Calculated properties

1. tetragonal Ta2VSi2 (space group P4/mbm): PBEsol volume per atom 14.7 Å³/atom